DFT results

silicon carbodiimide nitride (space group Aea2), rhenium-on-carbon substitution / r2SCAN with HSE06 band edges / zero-phonon line for electron capture in charge state 0: 3.11 eV / E_rel (e⁻ capture at q = 0): 0.85 eV / ⟨ħω⟩ (e⁻ capture, initial q = 0): 92 meV / classical barrier for electron capture by multiphonon emission at a center of charge 0: 1.50 eV / photoluminescence linewidth at 300 K for recombination of a conduction-band electron with the defect in charge state 0: 0.68 eV
surface reaction NH3(ads) → NH2(ads) + H(ads) on Cp-covered Mo(321) (2.4 Cp nm⁻²), 1.67 nm² cell / harmonic transition-state theory on r2SCAN+rVV10//rev-vdW-DF2 (remark: the same calculation in rev-vdW-DF2 missed its lab check on clean surfaces' barriers; the layer rearranges into a lower form than its reference; the layer has a lower arrangement that the search missed) / common logarithm of the rate constant of the back reaction in s⁻¹ per site, at 300 °C and unit coverages: -6.3
cubic aluminum monophosphide, rhodium-on-aluminum substitution / DFT-r2SCAN / QTAIM charge of the Rh atom with the defect in the +2 charge state: 0.05 e
α-Al2O3 (space group R-3c), Ge on Al's site, net spin 0 μB at charge +1 and 1 μB at charge 0 / DFT-r2SCAN (remark: one charge is never the lowest (negative U); this method missed its lab check) / ε(+/0) − E_v: 5.09 eV / E_c − ε(+/0): 2.06 eV
polar orthorhombic Hf0.5Zr0.5O2 (space group Pca2_1) with 6.25% of the cations replaced by Y and 3.12% of the anions replaced by Cl, stress-free, one quasi-random Hf15Zr15Y2O62Cl2 cell / DFT-PBEsol (remark: not checked against measurements) / cell length a: 5.288 Å / cell length b: 5.086 Å / unit-cell dimension along the c axis: 5.095 Å
monoclinic gallia, magnesium-on-gallium substitution paired with an aluminum-on-gallium substitution, charge +1, spin 1, on the Ga site with 6 O at a mean 2.00 Å and the Ga site with 6 O at a mean 2.00 Å, about C1 symmetry, nucleus: Al with 6 O at 1.88 to 2.00 Å, part of the defect, 4.9 Å from the atom with the most spin / DFT-HSE06 / quadrupole coupling constant C_Q(²⁷Al): 4.68 MHz / EFG asymmetry parameter η: 0.16 / Voronoi atomic spin population ρ: -0.007 electrons / spin-up minus spin-down s occupation in the atom's PAW sphere: -0.002 electrons / p contribution to the site's PAW-sphere spin magnetisation: -0.004 electrons / d-orbital spin population in the atom's PAW sphere: -0.002 electrons
VSi2 (space group P6222), randomly placed Si vacancies, 5.8 per 100 lattice sites, or 9% of the Si sites, begun with parallel moments / DFT-PBEsol / electronic density of states at the Fermi energy, N(E_F): 0.52 states/(eV atom)
OH-terminated amorphous InGaZnO4 (6.9 OH nm⁻²), band of the scissor of SiH2 bonded to two O (one mode per cell) at the reacting site after the step O-H* + O-SiH3* → (O)2SiH2* + H2 (earlier: SiH3(NiPr2) binds at O-H and loses NiPr2 as HNiPr2), 1.2 nm² cell / DFT-PBEsol (remark: not checked against measurements; one small patch, and a learned potential made the glass; the product may have lower forms) / absolute IR intensity A per cell (E-field perpendicular to the surface): 70 km/mol
clean (110) surface of tungsten, band of the C-H stretch of CH bonded to two C and Ru (5 modes per cell) at the reacting site after the step RuCp2 → Ru(C5H5)* + C5H5*, 1.1 nm² cell / r2SCAN+rVV10 (remark: such values missed their lab check in r2SCAN+rVV10; the product may have lower forms) / lowest harmonic frequency in the band: 3205 1/cm / ω_harm (highest mode of the band): 3238 1/cm
gas-phase protonolysis TS for Ta(CH3)(NH2)2Cl2 + NH3 → Ta(NH2)3Cl2 + CH4, singlet path / ωB97X-D3(BJ) / d(H–C) of the forming bond: 1.42 Å / Mayer bond order (MBO) of the H–C bond being formed: 0.44
MgZn3Se4 (space group P-43m), interstitial Pd, an ordered alloy / DFT-r2SCAN (remark: the spin is unsure; a lower state may be missing) / unpaired-spin count for q = +1: 1 / unpaired-spin count for q = 0: 0.0 / local magnetic moment on the Pd atom in charge state +1, within its PAW sphere: 0.53 μ_B
ordered Hf0.5Zr0.5O2 (space group Pc), carbon-on-oxygen substitution paired with an aluminum-on-zirconium substitution, polar orthorhombic phase, Hf and Zr in alternate (001) planes, charge 0, spin 1/2, on the O site with 1 Hf and 2 Zr at a mean 2.11 Å, about C1 symmetry, nucleus: Hf with 7 O at 2.09 to 2.24 Å, 3.11 Å from the atom with the most spin / DFT-HSE06 / Voronoi atomic spin population ρ: 0.008 electrons / spin-up minus spin-down s occupation in the atom's PAW sphere: 0.001 electrons / p contribution to the site's PAW-sphere spin magnetisation: 0.001 electrons / d-orbital spin population in the atom's PAW sphere: 0.007 electrons